{"compound": "the gas-phase dissociation SeCl(OtBu)⁻ → Se(OtBu)⁻ + Cl", "method": "ωB97M-V//ωB97X-D3(BJ)", "remark": "not checked against measurements", "dissociation energy at 0 K [eV]": 2.53}
{"compound": "HN(CH3)2 adsorbed on Al-terminated γ-TiAl(110) precovered with 17.5 Al per nm²", "system": "1.37 nm² cell", "method": "rev-vdW-DF2", "shortest bond from adsorbate N to surface Al [Å]": 2.08, "C-N bond length within the adsorbate [Å]": 1.48}